Simulation summary

Within r²SCAN+rVV10, the band of the Si-O stretch of O bonded to Ru and Si (one mode per cell) at the reacting site before the step O-H* + O-Ru(C5H5)* → (O)2Ru* + CpH (earlier: RuCp2 binds at O-H and loses Cp as CpH) on amorphous SiO2 with 4.1 OH per nm² (1.5 nm² cell) (remark: not checked against measurements; one small patch, and a learned potential made the glass) is found to have an infrared intensity I⊥ (per cell, field perpendicular to the surface plane) of 100 km/mol.